DFT results

With HSE06, we obtain for a Cu atom occupying a W lattice site (Cu_W) (4-fold site) in lanthanum(III) tungstate (La2W3O12) (space group C2/c, monoclinic) (1 of 6 replaced) (remark: doubtful) a substitution energy of 11.65 eV.
With r2SCAN+SOC, we obtain for Ta substituting for Nb in a sheet of NbSn3S8 (1 in 4) (remark: doubtful: it includes the strain energy of another functional's geometry) a substitution energy of -0.18 eV.
Calculations on a Cl atom occupying a S lattice site (Cl_S) (site 2 of 2) in selenium monosulfide (SeS) (space group P212121, orthorhombic) (1 of 16 replaced) with rVV10 yield a substitution energy of 0.27 eV.
With HSE06, we obtain for a Ni atom occupying a Ru lattice site (Ni_Ru) (site 1 of 3) in Sc6Ru5Fe (space group C2/m, monoclinic) (1 of 10 replaced) (remark: doubtful: it includes the strain energy of another functional's geometry) a substitution energy of 0.00 eV.
With AM05, we obtain for a Bi atom occupying a Te lattice site (Bi_Te) (site 1 of 2) in CsRbAg2ZrTe4 (space group P2, monoclinic) (1 of 16 replaced) (remark: doubtful: it includes the strain energy of another functional's geometry) a substitution energy of 1.95 eV.
Calculations on a Cu atom occupying a Pd lattice site (Cu_Pd) (site 3 of 7) in Fe3Pd13 (space group Amm2, orthorhombic) (1 of 26 replaced) with PET-OMat-S (machine-learned potential) yield a substitution energy of 0.03 eV.
With HSE06, we obtain for a Rh atom occupying a Si lattice site (Rh_Si) in ditantalum silicide (Ta2Si) (space group I4/mcm, tetragonal) (1 of 8 replaced) a substitution energy of 0.48 eV.
With HSE06+D3(BJ), we obtain for a Cl atom occupying a S lattice site (Cl_S) (next to 3 Mo) in NbMo3S4Se4 (space group Pmm2, orthorhombic) (1 of 16 replaced) (remark: doubtful: it includes the strain energy of another functional's geometry) a substitution energy of 0.28 eV.
With TM, we obtain for a Cd atom occupying a Nb lattice site (Cd_Nb) in L12 NbRu3 (space group Pm-3m, cubic) (1 of 8 replaced) (remark: doubtful: it includes the strain energy of another functional's geometry) a substitution energy of 2.84 eV.
With SevenNet-l3i5 (machine-learned potential), we obtain for Si substituting for C in Yb2CN2O2 (space group P-3m1) (1 in 4) a substitution energy of 2.43 eV.
With PBEsol, we obtain for a Zn atom occupying a Ga lattice site (Zn_Ga) in sodium hexafluorogallate (Na3GaF6) (space group R-3, rhombohedral) (1 of 4 replaced) a substitution energy of 4.33 eV.
Calculations on a Pb atom occupying an In lattice site (Pb_In) in InGaB2P4 (space group Amm2, orthorhombic) (1 of 4 replaced) with HSE06 (remark: doubtful: it includes the strain energy of another functional's geometry) yield a substitution energy of 2.23 eV.